Task: estimate the r²SCAN result for orthorhombic Ag5AuZn6 (Cmmm, No. 65).
Answer: bare Drude plasma energy 8.70 eV, unscreened plasma energy (minimum over polarisation directions) 8.53 eV, quasi-static Q_LSPR (−ε_1/ε_2) at 633 nm 2.3, solar absorptance at zero transmittance 17 %, light transmittance τ_v of a 10 nm layer 41 % and bandwidth of hyperbolic dispersion 0.00 eV

Q: What does r²SCAN give for orthorhombic Ag3Au8In2 (Cmmm, No. 65)?
A: The bare Drude plasma energy is 6.28 eV, the unscreened plasma energy (minimum over polarisation directions) is 6.01 eV, the quasi-static Q_LSPR (−ε_1/ε_2) at 633 nm is 1.5, the solar absorptance at zero transmittance is 22 %, the light transmittance τ_v of a 10 nm layer is 35 % and the bandwidth of hyperbolic dispersion is 0.00 eV.

Q: What does r²SCAN give for monoclinic Y2IrSn (P21/m, No. 11)?
A: The bare Drude plasma energy is 2.66 eV, the unscreened plasma energy (minimum over polarisation directions) is 1.89 eV, the lowest plasmon frequency is 14.18 eV, the quasi-static Q_LSPR (−ε_1/ε_2) at 633 nm is 0.11, the solar absorptance at zero transmittance is 46 % and the light transmittance τ_v of a 10 nm layer is 33 %.

Q: What does r²SCAN give for tetragonal Sc4Au5In (P4/mmm, No. 123)?
A: The bare Drude plasma energy is 4.77 eV, the unscreened plasma energy (minimum over polarisation directions) is 4.24 eV, the lowest plasmon frequency is 11.92 eV, the quasi-static Q_LSPR (−ε_1/ε_2) at 633 nm is 0.39, the solar absorptance at zero transmittance is 39 % and the light transmittance τ_v of a 10 nm layer is 38 %.

Task: estimate the r²SCAN result for rhombohedral Sc4MgPd2Zn (R-3m, No. 166).
Answer: bare Drude plasma energy 3.54 eV, unscreened plasma energy (minimum over polarisation directions) 3.45 eV, lowest plasmon frequency 12.50 eV, quasi-static Q_LSPR (−ε_1/ε_2) at 633 nm 0.20, solar absorptance at zero transmittance 44 % and light transmittance τ_v of a 10 nm layer 48 %

Task: estimate the r²SCAN result for trigonal NiRh2Pd2 (P-3m1, No. 164).
Answer: bare Drude plasma energy 6.11 eV, unscreened plasma energy (minimum over polarisation directions) 4.70 eV, lowest plasmon frequency 8.66 eV, quasi-static Q_LSPR (−ε_1/ε_2) at 633 nm 0.49, solar absorptance at zero transmittance 25 % and light transmittance τ_v of a 10 nm layer 14 %

Task: estimate the r²SCAN result for TaNb3Mo (Cm).
Answer: bare Drude plasma energy 6.53 eV, unscreened plasma energy (minimum over polarisation directions) 5.92 eV, lowest plasmon frequency 10.58 eV, quasi-static Q_LSPR (−ε_1/ε_2) at 633 nm 0.16, solar absorptance at zero transmittance 31 % and light transmittance τ_v of a 10 nm layer 19 %

Q: What does r²SCAN give for orthorhombic Sc2ZrZn (Imm2, No. 44)?
A: The bare Drude plasma energy is 3.27 eV, the unscreened plasma energy (minimum over polarisation directions) is 2.64 eV, the lowest plasmon frequency is 14.05 eV, the solar absorptance at zero transmittance is 43 %, the light transmittance τ_v of a 10 nm layer is 22 % and the bandwidth of hyperbolic dispersion is 0.00 eV.

Task: estimate the r²SCAN result for orthorhombic Mg6Pt5Ga (Immm, No. 71).
Answer: bare Drude plasma energy 5.82 eV, unscreened plasma energy (minimum over polarisation directions) 4.74 eV, lowest plasmon frequency 13.82 eV, quasi-static Q_LSPR (−ε_1/ε_2) at 633 nm 0.73, solar absorptance at zero transmittance 29 % and light transmittance τ_v of a 10 nm layer 30 %

Q: What does r²SCAN give for monoclinic CuRh2Se4 (C2/m, No. 12)?
A: The bare Drude plasma energy is 3.12 eV, the unscreened plasma energy (minimum over polarisation directions) is 2.65 eV, the lowest plasmon frequency is 20.40 eV, the solar absorptance at zero transmittance is 48 %, the light transmittance τ_v of a 10 nm layer is 22 % and the bandwidth of hyperbolic dispersion is 0.00 eV.

Task: estimate the r²SCAN result for Heusler Ru2TiGa (Fm-3m).
Answer: bare Drude plasma energy 4.64 eV, lowest plasmon frequency 10.23 eV, solar absorptance at zero transmittance 47 %, light transmittance τ_v of a 10 nm layer 17 % and mean ε2 over 800–2500 nm (interband only, no Drude term) 14

Q: What does r²SCAN give for rhombohedral Sc2IrAl3 (R-3m, No. 166)?
A: The bare Drude plasma energy is 4.32 eV, the unscreened plasma energy (minimum over polarisation directions) is 4.22 eV, the lowest plasmon frequency is 17.00 eV, the quasi-static Q_LSPR (−ε_1/ε_2) at 633 nm is 0.20, the solar absorptance at zero transmittance is 39 % and the light transmittance τ_v of a 10 nm layer is 30 %.

Q: What does r²SCAN give for cubic VFe4Au (F-43m, No. 216)?
A: The bare Drude plasma energy is 4.05 eV, the lowest plasmon frequency is 11.15 eV, the solar absorptance at zero transmittance is 38 %, the light transmittance τ_v of a 10 nm layer is 18 % and the mean ε2 over 800–2500 nm (interband only, no Drude term) is 49.

Task: estimate the r²SCAN result for cubic YNi4Pd (F-43m, No. 216).
Answer: bare Drude plasma energy 3.24 eV, lowest plasmon frequency 8.98 eV, quasi-static Q_LSPR (−ε_1/ε_2) at 633 nm 0.36, solar absorptance at zero transmittance 36 %, light transmittance τ_v of a 10 nm layer 23 % and mean ε2 over 800–2500 nm (interband only, no Drude term) 49

Task: estimate the r²SCAN result for orthorhombic RhPd2PtGa2 (Pmc21, No. 26).
Answer: bare Drude plasma energy 3.48 eV, unscreened plasma energy (minimum over polarisation directions) 2.73 eV, quasi-static Q_LSPR (−ε_1/ε_2) at 633 nm 0.36, solar absorptance at zero transmittance 38 %, light transmittance τ_v of a 10 nm layer 24 % and bandwidth of hyperbolic dispersion 0.00 eV

Task: estimate the r²SCAN result for cubic Nb6NiRh (Pm-3, No. 200).
Answer: bare Drude plasma energy 2.90 eV, lowest plasmon frequency 21.05 eV, quasi-static Q_LSPR (−ε_1/ε_2) at 633 nm 0.16, solar absorptance at zero transmittance 31 %, light transmittance τ_v of a 10 nm layer 11 % and mean ε2 over 800–2500 nm (interband only, no Drude term) 76

Q: What does r²SCAN give for Sc4IrCu3 (R-3m)?
A: The bare Drude plasma energy is 4.41 eV, the lowest plasmon frequency is 13.65 eV, the quasi-static Q_LSPR (−ε_1/ε_2) at 633 nm is 0.17, the solar absorptance at zero transmittance is 43 %, the light transmittance τ_v of a 10 nm layer is 44 % and the bandwidth of hyperbolic dispersion is 0.00 eV.

Q: What does r²SCAN give for monoclinic Y3Ni2Ge4 (C2/m, No. 12)?
A: The bare Drude plasma energy is 2.97 eV, the unscreened plasma energy (minimum over polarisation directions) is 2.12 eV, the lowest plasmon frequency is 15.88 eV, the solar absorptance at zero transmittance is 49 %, the light transmittance τ_v of a 10 nm layer is 31 % and the bandwidth of hyperbolic dispersion is 0.00 eV.

Task: estimate the r²SCAN result for tetragonal Ti2PdAu (P4/mmm, No. 123).
Answer: bare Drude plasma energy 4.93 eV, unscreened plasma energy (minimum over polarisation directions) 4.81 eV, lowest plasmon frequency 11.21 eV, quasi-static Q_LSPR (−ε_1/ε_2) at 633 nm 0.27, solar absorptance at zero transmittance 38 % and light transmittance τ_v of a 10 nm layer 30 %

Q: What does r²SCAN give for monoclinic La3Mg7Cu4 (C2/m, No. 12)?
A: The bare Drude plasma energy is 3.15 eV, the unscreened plasma energy (minimum over polarisation directions) is 2.51 eV, the lowest plasmon frequency is 11.38 eV, the quasi-static Q_LSPR (−ε_1/ε_2) at 633 nm is 0.77, the solar absorptance at zero transmittance is 31 % and the light transmittance τ_v of a 10 nm layer is 31 %.

Task: estimate the r²SCAN result for Ir2In3 (Immm).
Answer: bare Drude plasma energy 5.01 eV, unscreened plasma energy (minimum over polarisation directions) 4.36 eV, lowest plasmon frequency 13.53 eV, quasi-static Q_LSPR (−ε_1/ε_2) at 633 nm 0.34, solar absorptance at zero transmittance 44 % and light transmittance τ_v of a 10 nm layer 45 %

Task: estimate the r²SCAN result for TiMnFeSn (F-43m).
Answer: bare Drude plasma energy 2.95 eV, lowest plasmon frequency 16.38 eV, solar absorptance at zero transmittance 48 %, light transmittance τ_v of a 10 nm layer 22 % and mean ε2 over 800–2500 nm (interband only, no Drude term) 26

Task: estimate the r²SCAN result for SrRhAsF (P4/nmm).
Answer: bare Drude plasma energy 3.32 eV, unscreened plasma energy (minimum over polarisation directions) 0.13 eV, lowest plasmon frequency 14.03 eV, solar absorptance at zero transmittance 63 %, light transmittance τ_v of a 10 nm layer 43 % and bandwidth of hyperbolic dispersion 0.45 eV

Q: What does r²SCAN give for D8₈ Mn5Si3?
A: The bare Drude plasma energy is 3.36 eV, the unscreened plasma energy (minimum over polarisation directions) is 3.01 eV, the lowest plasmon frequency is 19.92 eV, the solar absorptance at zero transmittance is 46 %, the light transmittance τ_v of a 10 nm layer is 25 % and the bandwidth of hyperbolic dispersion is 0.00 eV.